DFT results

BEEF-vdW run on Nb4AuAlC2 [P-6m2] finished: theoretical Eg = 0.00 eV
HSE06 hybrid DFT run on Cu4Pd7Ti [P-3m1], (10-10) facet, 11.1 Å film (remark: doubtful: the cell's symmetry or starting geometry may have kept it from a lower structure) finished: WF = 4.73 eV
r2SCAN meta-GGA run on wurtzstannite Cu2Se4SiZn, Sb substituting for Zn (Sb_Zn), 1 in 4 finished: a-axis length = 8.006 angstrom, b-axis length = 6.689 angstrom, c = 6.488 angstrom, ⟨dNN⟩ (dopant site, 4-fold coordination) = 2.846 angstrom, relative variation of the volume per atom = 2.773 %
r2SCAN+SOC run on BaIn5Y4 [P4/mmm], (101) facet, 11.1 Å film finished: surface energy σ = 1.05 J m-2
MACE-MPA-0 (machine-learned potential) run on CoGaPtTi [R3m], Al substituting for Ga (Al_Ga), 1 in 8 finished: substitution energy E_sub = -0.60 eV
HSE06 hybrid DFT run on AlBTa [Cmcm], (100) facet, 4.9 Å film finished: WF = 4.79 eV
HSE06 hybrid DFT run on KLuO2 [P63/mmc], (11-20) facet, 5.0 Å film finished: E_vac − E_CBM = 1.13 eV
r2SCAN+SOC run on CoHfRuZr [F-43m], (110) facet, 4.5 Å film finished: theoretical Eg = 0.00 eV
r2SCAN meta-GGA run on C3Ti2Zr2 [C2/m] finished: V/N = 13.4 A^3/atom
mBEEF run on AsLaORh [P4/nmm], (100) facet, 8.2 Å film finished: mean density of states in a window of roughly ±0.2 eV centred on EF = 0.199 states/eV per atom
r2SCAN meta-GGA run on SrPdRhGe2 [P4/nmm] finished: mean density of states in a window of roughly ±0.4 eV centred on EF = 0.414 states/eV per atom
GGA-PBEsol run on Mn2Co3Ge [P-3m1], (10-10) surface, 6.9 Å film finished: WF = 4.49 eV
MS0 run on Hg2MgTe5Zn2 [R3m], (11-20) facet, 8.9 Å film (remark: doubtful: it includes the strain energy of another functional's geometry) finished: surface energy σ = 0.22 J m-2
MACE-MPA-0 (machine-learned potential) run on As2Cd2KRb [P-3m1], (11-20) facet, 11.3 Å film finished: surface energy σ = 0.41 J m-2
r2SCAN meta-GGA run on Ru3Ta [P63/mmc], (0001) facet, 8.7 Å film (remark: doubtful) finished: mean density of states in a window of roughly ±0.2 eV centred on EF = 0.908 states/eV per atom
GGA-PBEsol run on BaHfS3 [Cmcm] finished: V/N = 25.4 A^3/atom
TM run on Br2Ca3Cu2O4 [I4/mmm] finished: mean density of states in a window of roughly ±0.4 eV centred on EF = 0.144 states/eV per atom
HSE06 hybrid DFT run on CaGeO3 wollastonite [P-1], Bi substituting for Ge (site 2 of 3), 1 in 6 finished: ⟨dNN⟩ (dopant site, 4-fold coordination) = 2.118 angstrom, relative variation of the volume per atom = 0.301 %
AM05 run on AlGa2Sb3 [Cm], neutral Sb vacancy (V_Sb) (next to 1 Al and 3 Ga), 36-atom cell finished: theoretical energy of the lowest unoccupied state relative to the highest occupied state = 0.000 eV
GGA-PBEsol run on As5Cu4U2 [I4/mmm], (101) facet, 7.8 Å film finished: mean density of states in a window of roughly ±0.2 eV centred on EF = 1.192 states/eV per atom, spin polarization near the Fermi level = 86.06 %, largest single-site spin moment (m_max) = 1.707 μ_B
HSE06 hybrid DFT run on tetragonal CuO2Sr, Al substituting for Cu (Al_Cu), 25% Al (remark: doubtful: the average over energy may be far from the value at the Fermi level itself, and can even change the other way) finished: mean density of states in a window of roughly ±0.4 eV centred on EF = 0.022 states/eV per atom
r2SCAN meta-GGA run on IrRu3 [Pmmn], (100) facet, 8.5 Å film finished: mean density of states in a window of roughly ±0.2 eV centred on EF = 1.049 states/eV per atom
GGA-PBEsol run on AsLiSSe [Cm], (010) facet, 7.9 Å film finished: ionisation energy = 5.29 eV
GGA-PBEsol run on InSbSe2 [R-3m], (10-10) facet, 9.6 Å film finished: E_vac − E_CBM = 4.17 eV
r2SCAN+rVV10 run on Zr3RhNi2Ga3 [P-62m], (10-10) surface, 12.0 Å film finished: WF = 4.07 eV
LDA+U run on Mg5MnS6 [C2/m], Se substituting for S (Se_S) (site 1 of 2), 16.7% Se finished: theoretical largest gap near EF = 2.051 eV, theoretical energy of the lowest unoccupied state relative to the highest occupied state = 2.051 eV
r2SCAN meta-GGA run on MgSeTe7Zn7 [Cm], neutral Zn vacancy (V_Zn) (site 1 of 7), 32-atom cell, from the pure elements finished: E_f = 2.63 eV
GGA-PBEsol run on PbFCl-type CaClH, O substituting for Cl (O_Cl), 1 in 16 finished: substitution energy E_sub = 1.97 eV
r2SCAN meta-GGA run on ZrNb4CrC6 [P2/m], neutral C interstitial, 24-atom cell (remark: not the ground state) finished: largest host-atom relaxation distance = 0.332 angstrom
r2SCAN meta-GGA run on FePdPt6 [P4/mmm], neutral antisite Pd on the Fe sublattice (Pd_Fe), 32-atom cell finished: average outward relaxation of the first-neighbor shell around the defect = 0.036 angstrom, largest host-atom relaxation distance = 0.044 angstrom
r2SCAN meta-GGA run on Ca2MgSr2 [I4/mmm], (110) facet, 8.8 Å film finished: WF = 2.71 eV
HSE06 hybrid DFT run on PdPt3Se8, neutral Pd vacancy (V_Pd) in a sheet, 48-atom cell, from the pure elements finished: E_f = 3.31 eV